First-principles data

* Ti2Co4GaGe (R-3m): r2SCAN + spin-orbit coupling magnetic anisotropy energy density 0.0013 MJ/m³, MCA energy 0.0002 meV per magnetic atom
* CsVP2O7 (P21/c): r2SCAN + spin-orbit coupling magnetic anisotropy energy density 0.068 MJ/m³, MCA energy 0.067 meV per magnetic atom